{"formula": "Au3Mn", "case": "thin (100)-oriented layer, slab thickness of about 8 Å", "xc": "HSE12s", "remark": "doubtful", "DOS within ~0.2 eV of EF [states/eV per atom]": 0.321}